First-principles data

1. B<sub>2</sub>CuO<sub>4</sub> (space group No. 14): DFT (r2SCAN) D<sub>calc</sub> 3.84 g/cm^3, ΔE vs. competing phases 92 meV per atom, cohesive energy 5.95 eV/atom; vs expt.: B2CuO4 (I-42d): density 3.859 g/cm³ (298 K)
2. Hf<sub>2</sub>Li<sub>12</sub>Mg<sub>3</sub>N<sub>18</sub>Zr<sub>7</sub> (space group No. 8): DFT (r2SCAN) D<sub>calc</sub> 5.10 g/cm^3, ΔE vs. competing phases 67 meV per atom, cohesive energy 5.22 eV/atom
3. Al<sub>6</sub>Ga<sub>6</sub>O<sub>19</sub>Sr (space group No. 186): DFT (r2SCAN) D<sub>calc</sub> 5.13 g/cm^3, ΔE vs. competing phases 6 meV per atom, cohesive energy 5.71 eV/atom
4. Ag<sub>3</sub>Co<sub>3</sub>MnO<sub>8</sub> (space group No. 10): r²SCAN+U+rVV10 D<sub>calc</sub> 7.07 g/cm^3, ΔE vs. competing phases 34 meV per atom